Computed values

## Cu diffusion along the Σ11 symmetric tilt grain boundary of fcc Ir with boundary plane (113) and tilt axis [1-10]
r2SCAN results
remark: this method missed its lab check
ΔE_sub of Cu relative to the most stable Cu state there: 0.00 eV
energy of substitutional Cu paired with an Ir-site vacancy, relative to the lowest-energy Cu state there: 1.41 eV